Computed values

hybrid DFT (HSE06) predicts that a (11-20) slab of Cu2LaSrSb2 (space group P-3m1) (film 6.6 angstroms in thickness) has a calculated E_gap of 0.0 eV. rev-vdW-DF2 gives a (010) slab of Zn2Mg2S3Te (space group Cm) (film 4.0 angstroms in thickness) a CBM depth below vacuum of 3.4 eV. TPSS predicts that a neutral W-on-Pt antisite (site 2 of 5) in WRhPt14 (space group P4/mmm) (32-atom cell, from the pure elements) (remark: doubtful: it includes the strain energy of another functional's geometry) has an E_f of -0.1 eV. DFT (r2SCAN) gives a (100) slab of Cu2PrGe2 (space group I4/mmm) (film 4.1 angstroms in thickness) a γ_surf of 1.3 J m-2. DFT-PBEsol gives the (11-20) surface of Zr4Sn2CN (space group P-3m1) (8.3 Å film) a γ_surf of 1.9 J m-2. DFT-PBEsol predicts that a (100) slab of TiZr2Ge2 (space group P4/mbm) (film 10.4 angstroms in thickness) has an electron work function of 3.6 eV. PBEsol+DMFT gives the Pb_Ga defect (2-fold site) in Ga3Fe (space group P42/mnm) (with 8.33% lead) a largest persistent d-electron local moment in the paramagnet of 0.311 μB and a largest instantaneous d-electron local moment of 1.677 μB. DFT-PBEsol gives the neutral Sn_Mn defect (site 1 of 2) in SnMn2MgO6 (space group R3) (40-atom host supercell) a net spin magnetic moment per cell of 29 μB and a maximum spin magnetic moment on a single atom of 3.842 μB.